Q: What does optB88-vdW//rev-vdW-DF2 give for the reaction Ta(CH<sub>3</sub>)* → Ta* + CH<sub>3</sub>* on Al-terminated Al<sub>3</sub>Ta(110) (remark: this method puts whole depositions too far uphill)?
A: The Δ<sub>r</sub>E for separately adsorbed species is 0.43 eV.

Q: What does ωB97M-V//ωB97X-D3(BJ) give for the gas-phase dissociative electron attachment e⁻ + SeCl(OiPr) → SeCl⁻ + OiPr (remark: not checked against measurements)?
A: The E<sub>th</sub> (thermochemical, 0 K) is -0.04 eV.